Computed values

Calculations on a Cr dopant on a Sn site in tetragonal rutile tin dioxide (charge 0, spin 1, approx. D2h) with DD-PBE0 on HSE06 geometries yield a net spin on all the Cr atoms of 2.04 electrons, a net spin on all the O atoms of -0.07 electrons and a net spin on all the Sn atoms of 0.03 electrons.